The (10-10) surface of VIr3 (space group P63/mmc) (9.4 Å film) was studied in PBEsol, where its density of states within about 0.2 eV of the Fermi energy equals 0.755 states/eV per atom.
Within r2SCAN, Mo substituting for Zr in tetragonal Zr2MnIr2NiAl2 (space group #115) (site fraction 1/8) is found to have an a of 4.364 Å, a lattice parameter c of 6.234 Å, a ⟨dNN⟩ (dopant site, 8-fold coordination) of 2.576 Å and an atomic volume change ΔΩ/Ω0 of -0.988 %.
Within r2SCAN+SOC, the (100) tetragonal BaPd2Sb2 surface (space group #129) (4.7 Å slab) is found to have a density of states within about 0.2 eV of the Fermi energy of 0.503 states/eV per atom.
Hf substituting for La in LaLuO3 (space group Pnma) (1 in 8) was studied in WC (remark: doubtful: it includes the strain energy of another functional's geometry), where its substitution energy equals 2.85 eV.
monoclinic MgAg8In2 (space group #12) was studied in MS-PBEl, where its density of states within about 0.4 eV of the Fermi energy equals 0.273 states/eV per atom.
Within HSE06, the (110) tetragonal Zr5Fe4Co surface (space group #123) (6.6 Å slab) (remark: doubtful: it includes the strain energy of another functional's geometry) is found to have an E_surf of 1.70 J m-2.
The (100) surface of SrPd2Ge2 (space group I4/mmm) (8.7 Å film) was studied in r2SCAN+rVV10 (remark: doubtful: it includes the strain energy of another functional's geometry), where its E_surf equals 1.17 J m-2.
Within vdW-DF3-opt2, Ag substituting for Hg (site 2 of 4) in orthorhombic ordered HgS0.125Te0.875 (space group #42) (site fraction 1/16) is found to have a substitution energy of 0.38 eV.
A neutral Pd vacancy (site 2 of 2) in PtPd3Se8 (space group C2/m) (36-atom cell) was studied in HSE06, where its density of states within about 0.4 eV of the Fermi energy equals 0.220 states/eV per atom.
hexagonal HfPdNiAl (space group #186) was studied in PBEsol, where its lowest optical phonon frequency at Γ (imaginary shown as negative) equals 89.56 cm⁻¹.
cubic Co4AgSe8 (space group #216) was studied in PET-OMat-S (machine-learned potential), where its average volume per atom equals 20.2 Å³/atom.
The neutral Pt vacancy (site 2 of 3) in monoclinic Pt5PdTe12 (space group #12) (36-atom cell, μi = μi(pure element)) was studied in rVV10, where its defect formation enthalpy ΔHf equals 1.96 eV.